| crystal | case | method | longest C-F bond length within the adsorbate [Å] |
|---|---|---|---|
| Ir(hfac) adsorbed on Ir(100) | hfac: hexafluoroacetylacetonate | rev-vdW-DF2 | 1.36 |